AlBNP(010) surface (space group No. 8), thickness t = 4.6 Å / PBE (remark: doubtful: it includes the strain energy of another functional's geometry) / surface energy: 0.87 J/m2
ramsdellite manganese(IV) oxide(100) surface, thickness t = 13.6 Å / r²SCAN (remark: not the ground state; doubtful: it includes the strain energy of another functional's geometry) / surface energy: 1.30 J/m2
Li2O (dilithium oxide) (space group No. 225), (110) surface plane, thickness t = 4.9 Å / PBE / surface energy: 0.95 J/m2
Pb3Si5(11-20) surface (space group No. 160), thickness t = 10.7 Å / r2SCAN+rVV10 (remark: doubtful: it includes the strain energy of another functional's geometry) / surface energy: 0.86 J/m2
trigonal tellurium(10-11) surface (space group No. 152), thickness t = 12.8 Å / PET-OMat-S (machine-learned potential) / surface energy: 0.16 J/m2
rutile GeO2 (space group P42/mnm), (101) surface, 9.7 Å film / rigid-ion Morse (force field) / surface energy: 2.14 J/m2
ZnSn2O5 (space group Cmcm), (001) surface, 5.1 Å film / PBE (remark: doubtful: it includes the strain energy of another functional's geometry) / surface energy: 1.58 J/m2
rutile tin(IV) oxide(001) surface, thickness t = 9.7 Å / revPBE+D3(BJ) / surface energy: 2.12 J/m2
TlGaTe2 (thallium gallium ditelluride) (space group No. 140), (100) surface plane, thickness t = 12.5 Å / LDA (remark: doubtful: it includes the strain energy of another functional's geometry) / surface energy: 0.26 J/m2
CuO (copper monoxide) (space group No. 131), (101) surface plane, thickness t = 5.0 Å / PBEsol / surface energy: 0.65 J/m2
Nb2O5 (space group Pmmn), (010) surface, 6.4 Å film / PBEsol / surface energy: 0.75 J/m2
In2Bi(11-20) surface (space group No. 194), thickness t = 8.1 Å / PBEsol / surface energy: 0.38 J/m2
Zr2NiZnAl2 (space group C2/m), (010) surface, 7.6 Å film / PBEsol / surface energy: 1.94 J/m2
TiSnO4(100) surface (space group No. 31), thickness t = 9.2 Å / PBEsol / surface energy: 1.51 J/m2
SiC (space group P3m1), (11-20) surface, 6.2 Å film / PBEsol / surface energy: 2.69 J/m2; vs expt.: SiC (phase not stated): mean surface energy = 2.8 J/m² (ceramic)
Ni3In2Sb2(010) surface (space group No. 8), thickness t = 6.1 Å / LDA (remark: doubtful: it includes the strain energy of another functional's geometry) / surface energy: 1.27 J/m2
CdZnSe2(11-20) surface (space group No. 156), thickness t = 8.3 Å / PBEsol / surface energy: 0.28 J/m2
In2BSb3(100) surface (space group No. 44), thickness t = 4.2 Å / PET-MAD-S 1.6 (machine-learned potential) / surface energy: 0.39 J/m2
theta-aluminum(III) oxide(001) surface, thickness t = 11.0 Å / PBEsol+D3 (remark: doubtful: it includes the strain energy of another functional's geometry) / surface energy: 2.22 J/m2; vs expt.: Al2O3 (phase not stated): mean surface energy = 0.905 J/m² (face)
W3Ge2Si4(001) surface (space group No. 12), thickness t = 13.5 Å / PBEsol / surface energy: 2.93 J/m2
CdZnO2 (space group P3m1), (11-20) surface, 5.1 Å film / PBEsol / surface energy: 0.81 J/m2
Si2CGe (space group P3m1), (11-20) surface, 3.4 Å film / PBE (remark: doubtful: it includes the strain energy of another functional's geometry) / surface energy: 0.32 J/m2
orthorhombic dicobalt phosphide(010) surface, thickness t = 5.2 Å / PBEsol / surface energy: 2.47 J/m2
rock-salt LaSe (space group Fm-3m), (110) surface, 4.3 Å film / r2SCAN+D3(BJ) / surface energy: 1.13 J/m2